Compound & Space group & System & Theory & Remark & Result \\
\hline
Ga$_3$Hf$_3$NiRh$_2$ & P$\bar{6}$2m & (10$\bar{1}$0) surface plane, 6.1 Å slab & r2SCAN+rVV10 & doubtful & density of states within about 0.2 eV of the Fermi energy 0.839 states/eV per atom \\
BCr$_2$ & I4/mcm & (100) surface plane, 5.1 Å slab & PBEsol+SOC & doubtful: the result may owe much to the strain of another method's geometry & total magnetic moment per atom 0.91 μB/atom \\
BaPt$_2$Zn$_2$ & I4/mmm & (100) surface plane, 8.6 Å slab & AM05 & - & WF 2.68 eV \\
BaIrO3 & P63mc & - & r²SCAN & - & enthalpy of formation -1.82 eV/atom \\
FePt$_5$Zn$_4$ & P4/mmm & (110) surface plane, 4.0 Å slab & PBEsol+SOC & - & density of states within about 0.2 eV of the Fermi energy 0.552 states/eV per atom; highest spin magnetic moment among all atomic sites 3.086 μB; maximum absolute local orbital moment 0.057 μB \\
Bi$_2$PdY$_6$ & P31m & neutral Bi interstitial, cell size N$_{atoms}$ = 27 & HSE06 & doubtful: a label or description may not fit the structure that was computed & density of states within about 0.4 eV of the Fermi energy 0.828 states/eV per atom \\
ordered Ta$_{1.5}$Nb$_{0.5}$Ga & Amm2 & - & PBEsol & - & enthalpy of formation -0.16 eV/atom \\
As$_8$CdHgZn$_2$ & C222 & - & HSE06 & doubtful & calculated E$_{gap}$ 0.65 eV \\
Al$_5$CoY & P4/mmm & Fe at the Co position, Fe doping level: 16.7% & HSE06 & - & density of states within about 0.4 eV of the Fermi energy 0.246 states/eV per atom \\
Ge$_5$Y$_2$ & Pmmn & (100) surface plane, 5.8 Å slab & HSE06 & doubtful: it includes the strain energy of another functional's geometry & γ$_{surf}$ 1.12 J m⁻² \\
AgBGeO$_4$ & I$\bar{4}$ & neutral Ge vacancy defect, cell size N$_{atoms}$ = 28 & vdW-DF2 & - & net spin magnetization integrated over the cell 4 μB; highest spin magnetic moment among all atomic sites 0.495 μB \\
B$_3$Mn & C2/m & - & mTASK & - & total magnetic moment per atom 0.45 μB/atom \\
AgKPRb & Amm2 & Cs at the Rb position, 1/8 substitution & r²SCAN & - & a-axis length 6.035 Å; unit-cell edge length b 10.15 Å; unit-cell parameter c 7.850 Å; mean dopant-site bond length (CN = 15) 3.770 Å; volume change per atom 0.936 % \\
Ga$_2$HfMo$_2$ & P4/mbm & - & HSE06 & doubtful: it includes the strain energy of another functional's geometry & enthalpy of formation -0.29 eV/atom \\
InGa2AlO6 & C2/c & (010) surface, 9.0 Å film & vdW-DF2 & - & electron affinity (EA) 5.84 eV \\
brucite-type CoH$_2$O$_2$ & - & 2D form, 3-layer & LDA & - & calculated E$_{gap}$ 0.00 eV \\
Cu2SiTe3 & Imm2 & - & HSE06 & - & density of states within about 0.2 eV of the Fermi energy 0.045 states/eV per atom \\
Al$_6$CrTi & P4/mmm & - & MACE-MPA-0 (machine-learned potential) & - & average volume per atom 15.0 Å3/atom \\
AlLiO$_6$Pb$_2$ & R3 & neutral Pb vacancy defect (site 1 of 2), cell size N$_{atoms}$ = 40 & mTASK & - & calculated largest energy gap near the Fermi level 1.574 eV; calculated occupied-unoccupied gap 0.000 eV \\
Cu$_5$O$_8$Zn & F$\bar{4}$3m & neutral O vacancy defect (next to 4 Cu), vs. pure elements, 28 atoms/cell & PBEsol & - & E$_f$ 0.57 eV \\
Ga2AlP2As & Pmm2 & Si substituting for Al (next to 2 As and 2 P), 1 in 4 & HSE06 & - & calculated largest energy gap near the Fermi level 1.603 eV; calculated occupied-unoccupied gap 0.000 eV \\
ClIRb & P$\bar{1}$ & Na at the Rb position, 1/10 substitution & MACE-MPA-0 (machine-learned potential) & - & substitution energy E$_{sub}$ 0.66 eV \\
Cl$_6$HgK$_2$Mn & P$\bar{1}$ & I at the Cl position (site 2 of 3), 1/18 substitution & PBEsol & not the ground state & calculated largest energy gap near the Fermi level 0.497 eV; calculated occupied-unoccupied gap 0.497 eV \\
Ti$_5$V$_7$ & P$\bar{3}$m1 & Zr at the Ti position (next to 6 V), 1/15 substitution & PBEsol & - & substitution energy E$_{sub}$ 0.14 eV \\
ScAu2Al & Fm-3m & Cd substituting for Al, 1 in 8 & PBEsol & - & substitution energy E$_{sub}$ 0.38 eV \\
MoN$_2$Na$_4$O$_2$ & P$\bar{1}$ & Cl at the O position (4-fold site), 1/8 substitution & PBEsol & - & net spin magnetization integrated over the cell 1 μB \\
Ni$_3$Sb$_2$Sn$_2$ & Cm & (010) surface plane, 4.0 Å slab & r²SCAN & - & nearest-neighbor distance averaged over all atoms 2.513 Å; vertical distance between the film's topmost and bottommost nuclei 2.939 Å; closest atom–atom distance 2.500 Å \\
GeSi$_8$Sn$_3$ & P3m1 & neutral Sn vacancy defect (next to 3 Ge and 1 Sn), vs. pure elements, 48 atoms/cell & mBEEF & doubtful: it includes the strain energy of another functional's geometry & E$_f$ 2.21 eV \\
tetragonal Gd1 Ge2 Pt2 & P4/nmm, tetragonal & - & r²SCAN & - & density of states within about 0.2 eV of the Fermi energy 0.469 states/eV per atom; electron spin polarization in an energy window around E$_F$ 1.84 %; highest spin magnetic moment among all atomic sites 7.157 μB \\
Bi2Sb2S3Se3 & - & neutral S-on-Bi antisite (3-fold site) in a sheet, 30-atom cell & PBEsol+D3(BJ) & doubtful & ionization potential (IP) 5.30 eV \\
AsGeRu$_2$Sr & I4mm & (100) surface plane, 8.5 Å slab & PET-OMAD-S (machine-learned potential) & - & γ$_{surf}$ 1.64 J m⁻² \\
O$_3$SrTi & R$\bar{3}$c & neutral Ti vacancy defect, vs. pure elements, 40 atoms/cell & MACE-MPA-0 (machine-learned potential) & - & E$_f$ 14.62 eV \\